Calculated properties

formula & space group & system & method & result \\
\hline
monoclinic ordered In₀.₄Al₀.₆As & C2 & biaxial ε∥ = +2%, (001) plane & SevenNet-l3i5+D3(BJ) (machine-learned potential) & E_strain 5.896 meV atom⁻¹; half-trace of the in-plane stress tensor (compression negative) 1.874 GPa \\
trigonal AlNbTiC & P-3m1 & -4.5% strain along the [0001] axis, no transverse cell relaxation & PET-OMat-S (machine-learned potential) & E_strain 27.04 meV atom⁻¹; uniaxial stress σ (positive in tension) -13.72 GPa \\
chalcopyrite magnesium silicon nitride & - & biaxial ε∥ = +1.5%, (001) plane & MACE-MPA-0 (machine-learned potential) & E_strain 2.141 meV atom⁻¹; half-trace of the in-plane stress tensor (compression negative) 2.104 GPa \\
monoclinic PtZrSe₄ & P2/c & biaxial ε∥ = +0.5%, (100) plane & PBE+D3(BJ) & E_strain 0.379 meV atom⁻¹; half-trace of the in-plane stress tensor (compression negative) 0.531 GPa \\